Computed values

Crystal & Space group & System & Method & Remark & Result \\
\hline
rhombohedral Bi$_{2}$Te$_{3}$ & R$\bar{3}$m & Pb incorporated on the Bi sublattice (PbBi) & DD-RSH-CAM + a hydrogenic model with r²SCAN's band mass & spin-orbit coupling matters here, and is left out; this method missed its lab check & transition level above valence band (0/-1) 0.00 eV; transition level below conduction band (0/-1) 0.70 eV \\
cuprite (Cu$_{2}$O) & - & Cl–H complex (Cl$_{O}$–H$_{i}$), charge -2, C1 symmetry & RPBE at r²SCAN's lattice & the structure may be metastable in r2SCAN & bond length H-Cu (the shortest at the defect) 1.557 Å \\
HF$_{2}$⁻ cleavage of the Si–H bond of SiH(NH$_{2}$)$_{2}$–H in water, a hydrogen-rich nitride or polysilazane cluster model & - & 3 further explicit waters, etchant at 1 mol/L, associative path & ωB97M-V/SMD//B3LYP-D4 & this method missed its lab check; the change with temperature is unreliable; probably overstates the barrier, as another protonated group would leave first & Gibbs energy barrier at 80 °C (largest rise from the reactants or any minimum reached first) 89.6 kJ/mol; log10 of the Eyring rate per bond in s⁻¹ (80 °C, 1 mol/L of etchant) -0.4 \\
Si$_{2}$V & P6$_{2}$22 & randomly located oxygen interstitial defects (O_i), 3.2 per 100 lattice sites, begun with parallel moments & DFT (PBEsol) & the interstitials may not be on their most stable site & root-mean-square displacement of the atoms from their lattice sites 0.09 Å; largest principal strain against the perfect crystal at equal volume (in any cell, uncertain by up to 2 points) 0.5 %; mean number of Si neighbors of an interstitial 2; mean number of V neighbors of an interstitial 2 \\
MeOH adsorbed on α-cristobalite SiO2(101) with 4.9 Cl per nm² & - & coverage 0.61 per nm², intact & r²SCAN+rVV10 & - & deformation energy of the surface 0.06 eV; deformation energy of the adsorbate 0.00 eV; interaction energy of the deformed adsorbate and surface -0.46 eV; nonlocal dispersion term of the adsorption energy -0.18 eV; zero-point energy change on adsorption 0.04 eV; highest harmonic wavenumber of the adsorbate 3791 cm-1 \\
(0001) face of beta-Si$_{3}$N$_{4}$ carrying 6.0 NH$_{2}$ sites and 6.0 NH sites per nm² & - & band of the Hf-N stretch of NH2 bonded to Hf (one mode per cell) at the reacting site before the step N-HfCl2(NH2)* + NH3 → N-HfCl(NH2)2* + HCl (earlier: HfCl4 binds at N-H and loses Cl as HCl, then NH3 replaces the grafted group's Cl with NH2, releasing HCl), 1.5 nm² cell & r²SCAN+rVV10 & not checked against measurements; less sure, as it couples to atoms that were held & infrared intensity (per cell, field normal to the surface) 1.1 km/mol \\
2H-AlN & - & B–Hf complex (BAl–HfAl), charge 0, spin 1/2, about C1 symmetry & r²SCAN on HSE06 geometries & - & net spin on all the Al atoms 0.27 electrons; net spin on all the B atoms 0.03 electrons; net spin on all the Hf atoms 0.39 electrons; net spin on all the N atoms 0.31 electrons \\
amorphous In-Ga-Zn oxide (In:Ga:Zn = 5:1:6) & - & In atom (bonded to 6 O and 1 H; to 6 O without the defect; 2.08 Å from the defect) at interstitial H (charge -1; as H on metal; nearest metals In at 1.9 Å, In at 2.1 Å, Zn at 2.7 Å, Zn at 2.9 Å and In at 3.1 Å) & LAK on r²SCAN geometries & such values missed their lab check, which had only other elements; a learned potential made the glass; usually not the lowest form at this charge & quadrupole coupling C_Q of ¹¹⁵In 263 MHz \\
monoclinic HfO2 & P21/c & F on O's site next to La on Hf's site, charge 0, on the O site with 3 Hf at 2.04 to 2.14 Å, atom: Hf with 6 O at 2.05 to 2.16 Å and 1 F at 2.17 Å, 2.2 Å from the defect & r²SCAN ΔSCF & such values missed their lab check, which had only other elements; the frozen core may make Hf's shifts 10 to 20% too large & core-level Hf 4f binding-energy shift (relative to the perfect crystal) 0.33 eV; initial-state part of the Hf 4f shift (relative to the perfect crystal) 0.31 eV; final-state (screening) part of the Hf 4f shift (relative to the perfect crystal) 0.02 eV \\
initially bare cubic TaN(100), after adsorbing 5.2 O per nm² & - & removal of one surface atom as Ta(g), 0.77 nm² cell & r²SCAN+rVV10 & not checked against measurements; a rebuilt layer, which a real surface needn't reach; an upper bound; r2SCAN+rVV10's magnetism here may be an artefact; the starting surface has a lower form & removal energy (at the easiest site found, with any ligands taken from the surface) 11.42 eV \\
(001) face of germanium (2×1 structure, rest of the surface covered with Cl) & - & band of the bend of GeH bonded to three Ge (2 modes per cell) at the reacting site after the step SiH4(g) → SiH3* + H* (at the two atoms of one dimer (bare Ge and bare Ge)), 2.6 nm² cell & r²SCAN+rVV10 & the product may have lower forms & harmonic wavenumber (intensity-weighted mean) 547 cm-1; harmonic wavenumber with D in place of H 390 cm-1 \\
homogeneous gas-phase protolytic reaction between Hf(CH$_{3}$O)$_{3}$F and CH$_{3}$OH producing Hf(CH$_{3}$O)$_{4}$ and HF & - & - & ωB97X-D3(BJ) & - & Hf-F distance (reacting bond in the first reactant) 1.94 Å; Hf-F Mayer bond order (reacting bond in the first reactant) 0.91; Hirshfeld charge on the Hf in the first reactant 0.91 e; H-O distance (reacting bond in the second reactant) 0.96 Å; H-O Mayer bond order (reacting bond in the second reactant) 0.98 \\
hydroxylated hexagonal La$_{2}$O$_{3}$(0001) (10.0 OH/nm²) & - & N atom (in C9H24N3Zr; bonded to 2 C and Zr; accepting an H bond from O; one of 3 alike) of the adsorbed product of the step O-H* + Zr(NEtMe)4 → O-Zr(NEtMe)3* + HNEtMe, coverage 0.83 per nm² & r²SCAN ΔSCF on r²SCAN+rVV10 geometries & not checked against measurements; one of several forms of this termination; the surface is metastable, as it has a lower form; the product may have lower forms & initial-state part of the N 1s shift (relative to N bonded to 2 C and Zr in gaseous Zr(NEtMe)4) -0.76 eV \\
amorphous gallium zinc oxide with an atomic Ga:Zn ratio of 2:1 & - & H atom (of a hydroxyl; nearest O at 1.008 and 1.60 Å; its O has Ga at 1.84 Å (which has 4 O), Ga at 1.93 Å (5 O)) at interstitial H (charge +1; as a hydroxyl; nearest metals Ga at 2.3 Å, Ga at 2.5 Å, Ga at 2.5 Å, Ga at 2.7 Å and Zn at 2.8 Å) & DFT (r2SCAN) & such values missed their lab check, which had only other elements; a learned potential made the glass; includes a lasting rearrangement of the glass & quadrupole coupling C_Q of ²H 0.167 MHz; field-gradient asymmetry η 0.17 \\
(0001)-oriented wurtzite Al$_{0.67}$Sc$_{0.33}$N between shorted (111)-oriented platinum electrodes & - & 8 cation planes thick, ordered alloy with zigzag chains of the rarer cation, fcc Pt strained to fit the film, abrupt single-domain model, with Hf in place of all the outermost cations at its top interface, at the bottom electrode & PBEsol with a finer k-mesh on r²SCAN+rVV10 geometries & the same calculation in r2SCAN+rVV10 missed its lab check; includes any change in the interface's bonding & change in the electron barrier on polarization switching (pointing away from the electrode minus toward it) -0.29 eV \\
bixbyite O$_{3}$Sc$_{2}$ & - & migration of the Co interstitial, path: the lowest for long-range travel, charge +1 & DFT (PBEsol) & the supercell may bias an open shell's anisotropy; not checked against measurements & slope of the migration barrier with tensile biaxial strain in the (001) plane (minimum over orientations) -75 meV/%; slope of the migration barrier with tensile biaxial strain in the (001) plane (maximum over orientations) -9 meV/%; slope of the migration barrier with tensile strain under uniaxial stress along [110] (minimum over orientations) -61 meV/%; slope of the migration barrier with tensile strain under uniaxial stress along [110] (maximum over orientations) 52 meV/% \\